DFT results

| crystal | symmetry | method | remark | energy of formation [eV per atom] |
|---|---|---|---|---|
| CdIn₂SnO₆ | P3̄m1 | PBEsol+D3(BJ) | doubtful: it includes the strain energy of another functional's geometry | -1.4 |